DFT results

r2SCAN+U run on PdMnF6 (space group #148) finished: electric field gradient Vzz at Mn = -0.23 ×10²¹ V/m², (Vxx − Vyy)/Vzz at the Mn site = 0.30, size of the Mn NMR quadrupolar coupling CQ = 1.84 MHz, highest Mn NQR frequency = 0.542 MHz, electric field gradient Vzz at F = 16.7 ×10²¹ V/m², (Vxx − Vyy)/Vzz at the F site = 0.29
r2SCAN+U shifted to the HSE06 gap run on LiMn2P2O8 (space group #4) finished: n(589 nm) = 0.98
r²SCAN run on Ba5Ru2O11 (space group #15) (remark: The state that began with all its spins parallel has moments of quite other sizes, and lies 264 meV per spin above this order in r2SCAN, which is far more than in the model. So its spins don't follow the model, and none of these values can be relied on) finished: paramagnetic Curie–Weiss temperature = -155 K
r2SCAN with HSE06 band edges run on V8BaO21 (space group #2), F atom occupying an O lattice site (F_O), site multiplicity 2, Wyckoff letter i, coordinates 0.32, 0.69, 0.74 (remark: further charges may be stable) finished: (0/+1) charge transition level above the VBM = 2.37 eV
DD-RSH-CAM run on Ba2(BO3)Br (space group P-3m1), Ba vacancy, site 2d at 1/3 2/3 0.07 finished: acceptor ionization energy (−1/0) = 1.59 eV
r2SCAN+rVV10 run on IrSe2 (space group P-1) finished: electric field gradient Vzz at Ir = -21.1 ×10²¹ V/m², (Vxx − Vyy)/Vzz at the Ir site = 0.18, size of the Ir NMR quadrupolar coupling CQ = 416 MHz, highest Ir NQR frequency = 209 MHz
r2SCAN with HSE06 band edges run on CsN2H5 (space group #62), Ba atom occupying a Cs lattice site (Ba_Cs), μi fixed by the host's decomposition phases (remark: further charges may be stable) finished: formation energy with the Fermi level at midgap = -0.13 eV
r2SCAN+SOC run on FeMnLi3O6 (space group #5) finished: orbital moment of Mn with magnetisation in the [0.20 0 1] direction = -0.014 μ_B, orbital moment of Fe with magnetisation in the [0.20 0 1] direction = 0.007 μ_B, orbital moment of Mn with magnetisation in the [1 0 0.12] direction = -0.013 μ_B, orbital moment of Fe with magnetisation in the [1 0 0.12] direction = 0.006 μ_B